DFT results

Task: estimate the ωB97M-V//r2SCAN+rVV10 result for HI on amorphous Al2O3 with 7.2 OH/nm² (coverage 0.90 per nm², reacted: split into I (unbound) and H (on O), 1 I-H bond opened) (remark: not checked against measurements; one small patch, and a learned potential made the glass; the surface is metastable, as it has a lower form; other products may be lower).
Answer: reactive adsorption energy from the gas (negative if exothermic) -1.45 eV

Q: What does scalar-relativistic Hartree-Fock give for the beryllium–gold neutral-atom pair in isolation (lowest electronic state found, head-on collision, by centre-of-mass energy) (remark: not checked against measurements)?
A: The minimum internuclear distance at a collision energy of 1000 eV is 0.3971 angstrom and the minimum internuclear distance at a collision energy of 3000 eV is 0.254 angstrom.

Task: estimate the r²SCAN result for an O atom (bonded to 3 In; 2.77 Å from the defect) at an O vacancy holding two H (charge +2; as one H on metal and a hydroxyl; the missing O was bonded to 3 In and 1 Zn; nearest metals In at 2.0 Å, In at 2.5 Å, In at 2.6 Å, Zn at 2.6 Å and In at 3.6 Å) in amorphous indium gallium zinc oxide with an atomic ratio of In:Ga:Zn = 5:1:3 (remark: not checked against measurements; a learned potential made the glass; without the cell's charged background, about 0.2 eV higher per unit of positive charge; with the core hole its sign may differ).
Answer: O 1s binding energy shift without final-state effects, relative to the O average in the defect-free film -0.18 eV and initial-state contribution to the O 1s binding energy shift, referenced to the same atom with no defect present 0.20 eV

Task: estimate the r²SCAN result for an In atom (bonded to 6 O at 2.09 to 2.47 Å) in amorphous In-Ga-Zn oxide (In:Ga:Zn = 2:1:3) (defect-free, quenched sample 2) (remark: such values missed their lab check, which had only other elements; a learned potential made the glass; the sign means little, as η is near 1).
Answer: quadrupole coupling constant C_Q of ¹¹⁵In -229 MHz and electric field gradient asymmetry parameter 0.98

Q: What does r2SCAN+rVV10 give for zinc blende GaN doped with 50% Er on the cation sites (stress-free, one quasi-random Ga24Er24N48 cell)?
A: The mean Bader charge on Ga atoms is 1.58 e, the mean Bader charge on Er atoms is 1.88 e and the mean Bader charge on N atoms is -1.73 e.

Task: estimate the optB88-vdW//rev-vdW-DF2 result for an adlayer of atomic N on N-terminated ε-TaN(10-11) (1.12 nm² cell) (remark: not checked against measurements; the surface itself rearranges; at best metastable in rev-vdW-DF2; a forced packing, past saturation; may be far too high, as forms that rebuild the surface were set aside).
Answer: E_form per adsorbate (mean, 12.5 nm⁻², N2(g) reference) 0.97 eV

Task: estimate the PBEsol on HSE06 geometries result for a Ge interstitial (Ge_i) in diamond cubic Si (charge +1, spin 1/2, about C3v symmetry) (remark: this charge is never the stable one; probably depends on the cell's size).
Answer: net unpaired spin on all germanium atoms combined 0.11 electrons and net unpaired spin on all silicon atoms combined 0.89 electrons

Task: estimate the ωB97X-D3(BJ) result for gaseous SnBr2 (name: tin dibromide).
Answer: ZPE 0.038 eV

Q: What does r2SCAN+rVV10//rev-vdW-DF2 give for the reaction of Mo(acac)2* with H* to form Mo(acac)* and Hacac* on the Mo(110) surface (Hacac: acetylacetone (enol), acac: acetylacetonate) (remark: the same calculation in rev-vdW-DF2 missed its lab check; a lower path, on which other bonds change too, may exist; only an estimate, as no saddle converged)?
A: The E_TS − E_IS, with the reactants adsorbed separately as the initial state is 3.37 eV.

Task: estimate the r²SCAN result for an O atom (bonded to 1 In, 1 Ga and 1 Zn at 1.83 to 2.02 Å) in amorphous InGaZnO4 quenched at 3 K/ps (defect-free, quenched sample 5) (remark: such values missed their lab check; a learned potential made the glass).
Answer: C_Q(¹⁷O) 5.22 MHz and electric field gradient asymmetry parameter 0.31

Q: What does RPBE//r2SCAN+rVV10 give for the reaction O-WCl4* + GeH4 → O-WHCl3* + GeH3Cl (ligand swap with a co-reactant; following O-H* + WCl5 → O-WCl4* + HCl; the grafted W is bonded to one O and one OH of the surface) on α-cristobalite SiO2(101) with 4.9 single silanols per nm² (1.63 nm² cell) (remark: not checked against measurements)?
A: The adsorption energy before reaction (negative if bound) is -0.01 eV, the reaction energy from separated reactants to separated products is -0.17 eV, the ΔE_rxn from the separated reactants to the adsorbed products, prior to desorption is 0.26 eV and the energy cost of desorbing the gaseous product from the surface is -0.43 eV.

Q: What does transition-state theory on ωB97M(2)//PBE0-D3(BJ) give for the gas-phase reaction SnH3(NEt2) → SnH2 + HNEt2 (remark: not checked against measurements)?
A: The log10(k∞/s⁻¹) at 200 °C is -7.6, the log10(k∞/s⁻¹) at 300 °C is -4.0 and the log10(k∞/s⁻¹) at 400 °C is -1.4.

Q: What does LAK on r2SCAN geometries give for an O vacancy (charge +1; the missing O was bonded to 1 In and 3 Zn; nearest metals Zn at 1.8 Å, In at 2.0 Å, Zn at 2.5 Å, Zn at 2.8 Å and Zn at 3.7 Å) in amorphous In-Ga-Zn oxide (In:Ga:Zn = 5:1:6) (remark: not checked against measurements; a learned potential made the glass; it may ionize in a larger cell; this form is never the stable one in HSE06)?
A: The standard deviation of the full EPR spectrum due to In, Ga and H hyperfine splittings is 287.4 mT, the second-moment width √M_2 of the full In, Ga and H ESR hyperfine envelope omitting the nucleus with the largest share of M_2 is 7.7 mT and the participation ratio (PR) of the spin density as a fraction of a roughly 160-atom cell is 0.045.

Task: estimate the GGA-PBEsol result for t-phase HfO2 (space group P42/nmc) (clamped to the polar phase's (111) plane at +1% biaxial strain, in its own lowest orientation) (remark: not checked against measurements).
Answer: calculated bandgap energy 4.60 eV

Task: estimate the r2SCAN with a full core hole result for an O atom (neighbours Zn at 1.96 Å (which has 4 O), In at 2.05 Å (4 O), In at 2.14 Å (5 O); 2.45 Å from the defect) at an O vacancy (charge +2; the missing O was bonded to 2 In and 1 Ga; nearest metals In at 2.2 Å, Ga at 2.5 Å, In at 2.5 Å, Zn at 3.4 Å and In at 3.9 Å) in amorphous indium gallium zinc oxide with an atomic ratio of In:Ga:Zn = 1:1:2 (1 eV broadening, energy scale calibrated to ZnO's measured peak) (remark: such values missed their lab check; a learned potential made the glass; includes a lasting rearrangement of the glass).
Answer: onset energy of the oxygen K-edge NEXAFS spectrum at the 0.25 Mb level 530.92 eV, centre of gravity of the oxygen K-edge X-ray absorption spectrum over 528–548 eV 538.04 eV, 1st peak energy in O K-XANES (of 2 peaks) 532.2 eV and E_peak (O K-edge XAS, 2nd of 2 peaks) 536.6 eV

Task: estimate the r2SCAN+rVV10 result for Zn-doped tetragonal (P42/nmc) Hf0.5Zr0.5O2 with Zn on 3.12% of cation sites and compensating vacancies on 1.56% of O sites (stress-free, one quasi-random Zr16Hf15ZnO63 cell) (remark: this method missed its lab check).
Answer: energy relative to the polar o-phase (Pca2_1) 33.9 meV per formula unit

Task: estimate the PBEsol on rescaled r2SCAN geometries (VASP) result for Se substituting for Ru at an intrinsic stacking fault (ISF) on (111) in Ru [Fm-3m, cubic] (relative to its site in the bulk) (remark: not checked against measurements; the reference site may not be converged).
Answer: site energy at 1.1 Å from the fault center (hexagonal stacking) 0.605 eV, E_seg (cubic stacking, 3.2 Å from the fault midplane) 0.216 eV and E_seg (cubic stacking, 5.4 Å from the fault midplane) -0.017 eV

Q: What does RPBE//PBE0-D3(BJ) give for the gas-phase reaction SiI3N(C(CH3)(NCH(CH3)2))(CH(CH3)2) → SiI3NHCH(CH3)2 + CH3CH(CH3)NCCH2 (remark: not checked against measurements)?
A: The enthalpy of reaction at 298 K is 59.1 kJ/mol.

Q: What does LAK ΔSCF on r2SCAN geometries give for an O atom (neighbours Ga at 1.85 Å (which has 4 O), In at 2.14 Å (4 O), Zn at 2.14 Å (4 O), Zn at 2.16 Å (5 O); 2.4 Å from the defect) at an O vacancy (charge +2; the missing O was bonded to 1 In, 1 Ga and 2 Zn; nearest metals In at 2.4 Å, Zn at 2.5 Å, Zn at 2.8 Å, Ga at 3.0 Å and Ga at 3.3 Å) in amorphous In-Ga-Zn oxide (In:Ga:Zn = 1:3:2) (remark: not checked against measurements; a learned potential made the glass; without the cell's charged background, about 0.2 eV higher per unit of positive charge)?
A: The O 1s core-level binding energy shift relative to the O average in the defect-free film is 0.34 eV.

Task: estimate the rev-vdW-DF2 result for *CH3N(CH)CH2CH2N(CH3)CH3 → *CH3N(C)CH2CH2N(CH3)CH3 + *H on the Al/Ni-terminated NiAl(110) facet.
Answer: C-H separation at the saddle point for the dissociating bond 1.47 angstrom, magnitude of the TS imaginary frequency with the slab atoms held fixed 604 cm-1, q_ads(TS), net Bader charge -0.92 e and ZPE difference between transition state and initial state -0.13 eV

Q: What does r2SCAN+rVV10 give for a vacuum-separated ZrO2 (100) slab containing 6 cation planes and constructed from the non-centrosymmetric orthorhombic structure (space group Pca2_1) (polar axis c, at -3% biaxial strain, bare) (remark: not checked against measurements)?
A: The tension-positive in-plane stress of the strain-matched bulk in the direction of the 4.91 Å cell edge is -11.26 GPa, the bulk stress σ_yy at the same strain (y in-plane and perpendicular to the 4.91 Å cell edge, tension positive) is -11.25 GPa, the absolute in-plane shear stress of the equally strained bulk along the 4.91 Å lattice vector is 0.02 GPa, the surface stress along the 4.91 Å cell edge (tensile positive) is -0.10 N/m, the surface stress component perpendicular to the 4.91 Å axis (positive in tension) is -0.62 N/m and the absolute value of the shear surface stress τ_xy with x parallel to the 4.91 Å lattice vector is 4.83 N/m.

Task: estimate the r2SCAN with a full core hole result for an O atom (neighbours In at 2.05 Å (which has 5 O), In at 2.08 Å (5 O), In at 2.31 Å (6 O), In at 2.56 Å (6 O)) in amorphous indium gallium zinc oxide with an atomic ratio of In:Ga:Zn = 3:1:2 (defect-free, quenched sample 3, 1 eV broadening, energy scale calibrated to ZnO's measured peak) (remark: not checked against measurements; a learned potential made the glass).
Answer: O K-edge σ_abs at peak 1 of 3 1.35 Mb, maximum cross-section σ_max of O K-edge absorption peak 2 of 3 0.68 Mb and maximum cross-section of the 3rd of 3 peaks in the O K-edge absorption spectrum 0.41 Mb

Task: estimate the ωB97M-V//ωB97X-D3(BJ) result for the gas-phase ion-pair formation e⁻ + GeCl3(StBu) → GeCl2(StBu)⁺ + Cl⁻ + e⁻ (remark: not checked against measurements).
Answer: reaction threshold energy from thermochemistry at 0 K 7.56 eV

Q: What does optB88-vdW//r2SCAN+rVV10 give for the reaction Hf(NMe2)4 → C8H23HfN4* + H* (by C-H scission; Hf(NMe2)4 = tetrakis(dimethylamido)hafnium) at a full inhibitor layer of iodoethane (bound by EtI → C2H5* + I*; 2.7 per nm²), less one molecule per cell, on clean Cu(111) (1.48 nm² cell) (remark: not checked against measurements; an unconfirmed saddle)?
A: The ΔE_TS (vs. separated reactants) is -0.45 eV and the reaction barrier from the adsorbed state is 0.77 eV.